Ir2Rh (space group I4_1/amd), (001) face, t_film = 17.2 Å / hybrid DFT (HSE06) (remark: doubtful: it includes the strain energy of another functional's geometry) / surface formation energy: 3.01 J m⁻²
TaNbW2C3 (space group R3m) / DFT-PBEsol / DOS near EF (about ±0.4 eV): 0.439 states/eV per atom
Sr2Pt3AgSn4 (space group P-4m2) / DFT (r2SCAN) / DOS near EF (about ±0.4 eV): 0.422 states/eV per atom
L12 TiAl3 (space group Pm-3m) / DFT (r2SCAN) / DOS near EF (about ±0.2 eV): 0.550 states/eV per atom / mean Fermi velocity ⟨vF⟩: 5.427 10⁵ m/s
Ca2Co2GeN (space group Immm) / DFT (r2SCAN) / DOS near EF (about ±0.4 eV): 0.508 states/eV per atom
ordered W0.5Mo0.5GeSi (space group Amm2) / PET-MAD-S 1.6 (machine-learned potential) / wavenumber of the lowest-lying optical phonon at the Brillouin zone centre (negative if imaginary): 155.4 1/cm
Cr12IrRh3 (space group Fm-3) / SevenNet-l3i5 (machine-learned potential) / volume per atom: 12.5 Å³/atom
La2Rh3NiAs4 (space group P-4m2) / hybrid DFT (HSE06) / DOS near EF (about ±0.4 eV): 0.449 states/eV per atom
SrGaAlSe4 (space group P4/nbm), (101) face, t_film = 4.8 Å / hybrid DFT (HSE06) / calculated minimum vertical band gap: 3.516 eV
TaW2MoS8 (space group P1), neutral S-on-W antisite (site 1 of 2), 24-atom cell, from the pure elements / optPBE-vdW (remark: doubtful: it includes the strain energy of another functional's geometry) / defect formation energy: 4.67 eV
Fe3Ir (space group Fm-3m), neutral missing iridium atom, 32-site supercell / DFT (r2SCAN) / DOS near EF (about ±0.4 eV): 0.548 states/eV per atom / electron spin polarization in an energy window around EF: -38.61 % / total spin moment per cell: 75.13 Bohr magnetons / largest local magnetic moment (spin contribution): 3.145 Bohr magnetons
MgSn3O4, neutral missing tin atom (site 1 of 2) in a sheet, 32-site supercell / DFT-PBEsol (remark: doubtful) / ionization energy: 4.79 eV
Sc10Sb3Te3 (space group P-62m), indium atom occupying a scandium lattice site (next to 3 Sb, 2 Sc and 3 Te), on 1 of 20 sublattice sites / mBEEF / DOS near EF (about ±0.4 eV): 0.739 states/eV per atom
Sr5Si2Bi (space group I4/mcm), neutral missing silicon atom, 32 atoms per supercell, pure elements as reference / DFT (r2SCAN) / defect formation energy: 2.26 eV
ordered Hf0.5Ti0.5B2 (space group I-4m2), (100) face, t_film = 4.8 Å / DFT (LDA) / electron work function: 4.97 eV
MnN (space group I4/m), (100) face, t_film = 11.1 Å / DFT-PBEsol / electron work function: 4.78 eV
Co4AgAl5 (space group P4/mmm) / PET-OMat-S (machine-learned potential) / C44: 87.78 GPa / Poisson's ratio from the Hill-averaged bulk and shear moduli: 0.272 / longitudinal wave velocity of the polycrystalline aggregate: 6.250 km/s / polycrystalline transverse sound velocity: 3.496 km/s / Debye characteristic temperature from elastic data: 498.0 K
Ti3Pd7 (space group C2/m) / hybrid DFT (HSE06) / calculated electronic band gap: 0.00 eV
ZnSiO3 (space group R3m), gallium atom occupying a zinc lattice site, on 1 of 7 sublattice sites / DFT (r2SCAN) / calculated max. energy gap near EF: 1.137 eV / calculated occupied-unoccupied gap: 1.137 eV
HfTi2SiO8 (space group Cmm2), neutral missing oxygen atom (next to 1 Hf and 2 Ti), 48-site supercell / hybrid DFT (HSE06) / average outward relaxation of the first-neighbor shell around the defect: 0.303 angstrom / maximum atomic displacement in the host lattice: 0.421 angstrom
β-MoSi2 (space group P6_222), aluminum atom occupying a molybdenum lattice site, on 1 of 9 sublattice sites / DFT (r2SCAN) / lattice parameter along the a axis: 4.606 angstrom / c-axis lattice parameter: 6.552 angstrom / avg. dopant–NN distance (10 neighbors): 2.630 angstrom / relative change in volume per atom: 0.752 %
ordered ZnSe0.5Te0.5 (space group R3m), neutral missing tellurium atom (site 1 of 4), 48 atoms per supercell, pure elements as reference / MACE-MPA-0 (machine-learned potential) / defect formation energy: 3.16 eV
trirutile MgBi2O6, (001) face, t_film = 4.9 Å / MVS / calculated electronic band gap: 1.18 eV; vs experimental value: bulk MgBi2O6 (P42/mnm): optical gap = 1.8 eV (diffuse reflectance)
Ti3Nb (space group Amm2), (010) face, t_film = 6.3 Å / vdW-DF-cx / electron work function: 2.81 eV